Computed values

When Rh substituting for Ti (Rh_Ti) in rutile (TiO2) (overall spin moment 1 μB when the defect charge is 0, 0 μB when it is -1) is calculated with DFT-r2SCAN (remark: depends on the cell's size; the host also self-traps holes; such energies were too low in their lab check), the E_em^vert (h⁺ capture, initial q = -1) is 0.17 eV and the vertical photoionization energy for hole emission from charge state 0 is 1.28 eV. We ran DD-r2SCAN on the Mg-N pair (Mg_Zn–N_O) in InGaZnO4 [P2/m, No. 10] (ordered-cation cell, O site, neighbours 2 Ga + 2 Zn, d_avg = 1.99 Å, M = 2 μB (q = +3), M = 1 μB (q = +2), metastable at q = +3) (remark: one charge is never the lowest (negative U); the pair isn't bound at some charges; such values missed their lab check) and found that its vertical emission energy for radiative capture of an electron by the defect in charge state +3 is 1.04 eV and its vertical photoionization energy for hole emission from charge state +3 is 3.04 eV.